Compound  Method  Result
surface of NC–Si–Si(CH2)–F dimers strained by +1.5%  VASP (PBE, half hole)  N 1s binding energy shift -1.06 eV; Si 2p CLS (right atom) 0.85 eV
Br–Si–Si–NH2 dimers at −1% strain  VASP (PBE, half hole)  N 1s binding energy shift -0.39 eV
oxygen-bridged dimer HS–Si(O)–O–Si–CN at a strain of +0.5%  VASP (PBE, initial state)  N 1s binding energy shift -0.15 eV; Si 2p binding energy shift of the left atom 0.70 eV
H3CO–Si(NH)–O–Si(O)–OCH3 surface dimer at a strain of +2%  r2SCAN ΔSCF with a full core hole  N 1s binding energy shift -1.54 eV; Si 2p CLS (right atom) 2.16 eV
Si–O–Si(NH) dimer terminated by H3C on the left and SH on the right  r2SCAN ΔSCF with a full core hole  N 1s binding energy shift -0.91 eV; Si 2p CLS (right atom) 1.76 eV
surface with Cl–Si(NH)–O–Si–OH dimers at an applied strain of +2%  Quantum ESPRESSO (PBE, equivalent core)  N 1s binding energy shift -1.21 eV; Si 2p CLS (right atom) 1.79 eV
HO–Si(O)–CH2–Si–NH2 surface dimer (strain ε = −1%)  VASP (PBE, half hole)  N 1s binding energy shift -0.59 eV; Si 2p binding energy shift of the left atom 1.61 eV; Si 2p CLS (right atom) 0.74 eV
H–Si–CH2–Si(NH)–OCH3 dimers at −1% strain  VASP (PBE, initial state)  N 1s binding energy shift -0.42 eV; Si 2p CLS (right atom) 0.50 eV
dimer-reconstructed surface with H2N–Si(NH)–Si–H units  Quantum ESPRESSO (PBE, equivalent core)  N 1s binding energy shift 0.23 eV; Si 2p binding energy shift of the left atom 0.91 eV
Si(NH)–Si dimer terminated by NC (left) and H (right) at a strain of +1.5%  Quantum ESPRESSO (PBE, equivalent core)  N 1s binding energy shift -1.49 eV; Si 2p binding energy shift of the left atom 0.71 eV; Si 2p CLS (right atom) -0.05 eV
+1.5%-strained surface of NC–Si–O–Si–F dimers  VASP (PBE, half hole)  N 1s binding energy shift -1.15 eV; Si 2p CLS (right atom) 1.74 eV
H–Si–O–Si(NH)(NH)–OCH3 dimer structure  VASP (PBE, half hole)  N 1s binding energy shift -0.92 eV; Si 2p CLS (right atom) 3.03 eV